BaLaAu2Zn2 in P-3m1, trigonal was studied in r2SCAN meta-GGA, where its DOS at EF with SOC equals 0.53 per eV per atom.